Computed values

gallium tantalate [Cmc2_1]
functional: DFT-PBE
calculated density: 6.714 g/cm^3
average nearest-neighbor distance: 1.906 Å
unit-cell parameter a: 3.728 Å
lattice constant b: 16.15 Å
unit-cell edge length c: 5.172 Å
average nearest-neighbor distance around Ga (CN = 7): 2.319 Å

ScNbRu2Si2 [Pmn2_1]
functional: DFT-r2SCAN
calculated density: 7.170 g/cm^3
average nearest-neighbor distance: 2.526 Å
unit-cell parameter a: 4.013 Å
lattice constant b: 6.335 Å
unit-cell edge length c: 7.218 Å
average nearest-neighbor distance around Nb (CN = 16): 3.020 Å

Hg2TeS [P-4m2]
functional: DFT-PBEsol
calculated density: 7.790 g/cm^3
average nearest-neighbor distance: 2.642 Å
average nearest-neighbor distance around Te (CN = 4): 2.789 Å
average nearest-neighbor distance around S (CN = 4): 2.594 Å

L12 Pd3Au [Pm-3m]
functional: DFT-PBE
calculated density: 13.38 g/cm^3
average nearest-neighbor distance: 2.829 Å
unit-cell parameter a: 4.001 Å
average nearest-neighbor distance around Pd (CN = 12): 2.829 Å
average nearest-neighbor distance around Au (CN = 12): 2.829 Å

Bi3SbS2Se4 [Cm]
functional: r²SCAN+D3(BJ)
calculated density: 6.805 g/cm^3
average nearest-neighbor distance: 2.801 Å
unit-cell parameter a: 19.32 Å
lattice constant b: 4.067 Å
unit-cell edge length c: 7.063 Å
conventional unit cell angle β: 96.94 deg

YSc2AlN4 [Pmmm]
functional: DFT (LDA)
calculated density: 4.902 g/cm^3
average nearest-neighbor distance: 2.157 Å
unit-cell parameter a: 3.114 Å
lattice constant b: 4.558 Å
unit-cell edge length c: 6.248 Å
average nearest-neighbor distance around Sc (CN = 6): 2.231 Å

AlGa2N3 [Cmc2_1]
functional: DFT-PBE
calculated density: 5.071 g/cm^3
average nearest-neighbor distance: 1.922 Å
unit-cell parameter a: 9.561 Å
lattice constant b: 5.517 Å
unit-cell edge length c: 5.176 Å
average nearest-neighbor distance around Al (CN = 4): 1.902 Å

Pb3Sn2Se5 [C2/m]
functional: DFT-r2SCAN
calculated density: 7.274 g/cm^3
average nearest-neighbor distance: 3.037 Å
unit-cell parameter a: 14.36 Å
lattice constant b: 4.325 Å
unit-cell edge length c: 10.60 Å
conventional unit cell angle β: 119.5 deg

ZnGeO3 [Cm]
functional: DFT-PBEsol
calculated density: 5.650 g/cm^3
average nearest-neighbor distance: 1.843 Å
unit-cell parameter a: 12.47 Å
lattice constant b: 2.985 Å
unit-cell edge length c: 6.070 Å
conventional unit cell angle β: 104.5 deg

Al3BN4 [P-43m]
functional: DFT-PBE
calculated density: 3.269 g/cm^3
average nearest-neighbor distance: 1.746 Å
unit-cell parameter a: 4.218 Å
average nearest-neighbor distance around B (CN = 4): 1.661 Å
average nearest-neighbor distance around Al (CN = 4): 1.888 Å

LiZnPSe4 [I-4]
functional: DFT-PBEsol
calculated density: 4.107 g/cm^3
average nearest-neighbor distance: 2.300 Å
unit-cell parameter a: 6.029 Å
unit-cell edge length c: 9.324 Å
average nearest-neighbor distance around Se (CN = 3): 2.401 Å

MgCd4HgS6 [Cm]
functional: DFT-r2SCAN
calculated density: 4.782 g/cm^3
average nearest-neighbor distance: 2.515 Å
unit-cell parameter a: 15.26 Å
lattice constant b: 4.151 Å
unit-cell edge length c: 9.847 Å
conventional unit cell angle β: 105.2 deg

In6Ga6S6TeSe5 [P31m]
functional: PBE+D3(BJ)
calculated density: 4.898 g/cm^3
average nearest-neighbor distance: 2.520 Å
unit-cell parameter a: 6.629 Å
unit-cell edge length c: 16.23 Å
average nearest-neighbor distance around Se (CN = 3): 2.613 Å
average nearest-neighbor distance around Te (CN = 3): 2.780 Å

GaAlIn2O6 [Cm]
functional: DFT-PBE
calculated density: 5.832 g/cm^3
average nearest-neighbor distance: 1.956 Å
unit-cell parameter a: 12.32 Å
lattice constant b: 3.162 Å
unit-cell edge length c: 6.429 Å
conventional unit cell angle β: 106.2 deg

h-ScN [P63/mmc]
functional: DFT-PBEsol
calculated density: 3.725 g/cm^3
average nearest-neighbor distance: 2.131 Å
average nearest-neighbor distance around Sc (CN = 4): 2.155 Å
observed: ScN (B1, Fm-3m): density 4.21 g/cm³

K2WBr5Cl [I4mm]
functional: DFT-PBE
calculated density: 4.020 g/cm^3
average nearest-neighbor distance: 2.760 Å
unit-cell parameter a: 7.479 Å
unit-cell edge length c: 10.29 Å
nearest-neighbor distance averaged over Cl atoms: 2.372 Å
nearest-neighbor distance averaged over Br atoms: 2.543 Å

CsKGe2I6 [R3m]
functional: DFT-r2SCAN
calculated density: 4.026 g/cm^3
average nearest-neighbor distance: 2.990 Å
unit-cell parameter a: 8.366 Å
unit-cell edge length c: 22.02 Å
average nearest-neighbor distance around Cs (CN = 12): 4.293 Å
average nearest-neighbor distance around K (CN = 12): 4.325 Å

HfZrGeSiO8 [I-4]
functional: DFT-PBEsol
calculated density: 6.896 g/cm^3
average nearest-neighbor distance: 1.788 Å
unit-cell parameter a: 4.791 Å
unit-cell edge length c: 10.46 Å
average nearest-neighbor distance around Zr (CN = 8): 2.201 Å
average nearest-neighbor distance around Hf (CN = 8): 2.176 Å

Al2TeSe [P-6m2]
functional: PBE+D3(BJ)
calculated density: 3.933 g/cm^3
average nearest-neighbor distance: 2.547 Å
unit-cell parameter a: 3.901 Å
unit-cell edge length c: 16.69 Å
average nearest-neighbor distance around Al (CN = 4): 2.564 Å

Ga6P3Sb2As [C2]
functional: DFT-PBE
calculated density: 4.757 g/cm^3
average nearest-neighbor distance: 2.464 Å
unit-cell parameter a: 12.95 Å
lattice constant b: 5.765 Å
unit-cell edge length c: 8.191 Å
conventional unit cell angle β: 108.6 deg

Sr3Ca5 [I4/mmm]
functional: DFT-PBE
calculated density: 2.059 g/cm^3
average nearest-neighbor distance: 4.036 Å
unit-cell parameter a: 8.111 Å
unit-cell edge length c: 11.36 Å
average nearest-neighbor distance around Sr (CN = 12): 4.042 Å
average nearest-neighbor distance around Ca (CN = 12): 4.042 Å

MgCdZnO3 [C2/m]
functional: DFT-PBEsol
calculated density: 6.401 g/cm^3
average nearest-neighbor distance: 2.115 Å
unit-cell parameter a: 9.896 Å
lattice constant b: 4.470 Å
unit-cell edge length c: 6.171 Å
conventional unit cell angle β: 108.0 deg

Sc3Al2N5 [Immm]
functional: DFT (LDA)
calculated density: 4.325 g/cm^3
average nearest-neighbor distance: 2.106 Å
unit-cell parameter a: 3.023 Å
lattice constant b: 4.352 Å
unit-cell edge length c: 15.11 Å
average nearest-neighbor distance around Al (CN = 6): 2.122 Å

In3PSb2 [Pmm2]
functional: DFT-r2SCAN
calculated density: 5.382 g/cm^3
average nearest-neighbor distance: 2.686 Å
unit-cell parameter a: 4.478 Å
lattice constant b: 13.48 Å
unit-cell edge length c: 6.329 Å
average nearest-neighbor distance around Sb (CN = 4): 2.815 Å

Mn9InGa2 [P-62m]
functional: DFT-PBEsol
remark: doubtful
calculated density: 8.760 g/cm^3
average nearest-neighbor distance: 2.447 Å
unit-cell parameter a: 4.503 Å
unit-cell edge length c: 8.081 Å
average nearest-neighbor distance around Ga (CN = 12): 2.614 Å
average nearest-neighbor distance around In (CN = 12): 2.626 Å

MgZn3Si4N8 [P1]
functional: DFT-PBE
calculated density: 4.341 g/cm^3
average nearest-neighbor distance: 1.830 Å
unit-cell parameter a: 5.064 Å
lattice constant b: 5.288 Å
unit-cell edge length c: 6.354 Å
average nearest-neighbor distance around Zn (CN = 4): 2.072 Å

SnSi3 [P-4m2]
functional: DFT-PBE
calculated density: 3.530 g/cm^3
average nearest-neighbor distance: 2.454 Å
average nearest-neighbor distance around Si (CN = 4): 2.468 Å
average nearest-neighbor distance around Sn (CN = 4): 2.582 Å

Os4GeSn3 [R3]
functional: DFT-PBEsol
calculated density: 14.91 g/cm^3
average nearest-neighbor distance: 2.560 Å
unit-cell parameter a: 7.293 Å
unit-cell edge length c: 8.631 Å
average nearest-neighbor distance around Os (CN = 13): 2.918 Å

InGaP2 [Cm]
functional: DFT-PBE
calculated density: 4.359 g/cm^3
average nearest-neighbor distance: 2.431 Å
unit-cell parameter a: 6.999 Å
lattice constant b: 12.13 Å
unit-cell edge length c: 6.638 Å
conventional unit cell angle β: 90.01 deg

Ga3Al2InN6 [P31m]
functional: DFT-r2SCAN
calculated density: 5.498 g/cm^3
average nearest-neighbor distance: 1.930 Å
unit-cell parameter a: 5.570 Å
unit-cell edge length c: 5.192 Å
average nearest-neighbor distance around Al (CN = 4): 1.882 Å
average nearest-neighbor distance around In (CN = 4): 2.153 Å

AlIn3Sb4 [P-43m]
functional: DFT-PBEsol
calculated density: 5.371 g/cm^3
average nearest-neighbor distance: 2.738 Å
unit-cell parameter a: 6.426 Å
average nearest-neighbor distance around Al (CN = 4): 2.692 Å
average nearest-neighbor distance around In (CN = 4): 2.814 Å

Al6As3Sb2P [Cm]
functional: DFT-PBEsol
calculated density: 3.743 g/cm^3
average nearest-neighbor distance: 2.458 Å
unit-cell parameter a: 7.105 Å
lattice constant b: 12.32 Å
unit-cell edge length c: 7.104 Å
conventional unit cell angle β: 109.3 deg